At the r²SCAN level, Ba2PdPt3Zn4 in P-4m2, No. 115 shows a real part of the dielectric constant at a wavelength of 633 nm of -6.7 and an Im(ε) at 633 nm of 15.

At the r2SCAN+rVV10 level, CmAs in Fm-3m shows a real part of the dielectric constant at a wavelength of 633 nm of 8.7 and an Im(ε) at 633 nm of 9.8.

At the r²SCAN level, AlFe2Si in P4/mmm, No. 123 shows a real part of the dielectric constant at a wavelength of 633 nm of 8.5 and an Im(ε) at 633 nm of 17.

According to r²SCAN, Ga2Ir2LaMg in P-3m1, No. 164 has a real part of the dielectric constant at a wavelength of 633 nm of -0.54 and an Im(ε) at 633 nm of 20.

At the r²SCAN level, Ni2PtZn4 in I4/mmm, No. 139 shows a real part of the dielectric constant at a wavelength of 633 nm of -12 and an Im(ε) at 633 nm of 14.

According to r²SCAN, Ba2In2Zn15 in R-3m, No. 166 has a real part of the dielectric constant at a wavelength of 633 nm of -20 and an Im(ε) at 633 nm of 40.

According to r²SCAN, Ca3Zn2In2 in Cmmm has a real part of the dielectric constant at a wavelength of 633 nm of -12 and an Im(ε) at 633 nm of 10.

At the r²SCAN level, Al3BaGa in I4mm, No. 107 shows a real part of the dielectric constant at a wavelength of 633 nm of 7.8 and an Im(ε) at 633 nm of 32.